Calculated properties

According to r2SCAN, Ca$_2$Pt$_2$SiGe (P2$_1$) has an average distance between Si and its 3 nearest neighbours of 2.295 angstrom and an average distance between Ge and its 3 nearest neighbours of 2.393 angstrom.
At the r2SCAN level, Ba$_2$SnSiGe$_2$ (Pc) shows an average distance between Si and its 3 nearest neighbours of 2.653 angstrom and an average distance between Sn and its 3 nearest neighbours of 2.736 angstrom.
According to r2SCAN, Hf3Ni2Si3Ge (Cm) has an average distance between Si and its 3 nearest neighbours of 2.309 angstrom and an average distance between Ge and its 3 nearest neighbours of 2.368 angstrom.
According to PBEsol, Sr4Cu4Si7Ge (Cm) has an average distance between Si and its 3 nearest neighbours of 2.414 angstrom and an average distance between Ge and its 3 nearest neighbours of 2.459 angstrom.
According to r2SCAN, ScZrFeSi$_2$ (C2/m) has an average distance between Si and its 3 nearest neighbours of 2.386 angstrom.
According to PBEsol, Hg$_4$Si$_3$GeS$_4$ (Cm) has an average distance between Si and its 3 nearest neighbours of 2.329 angstrom.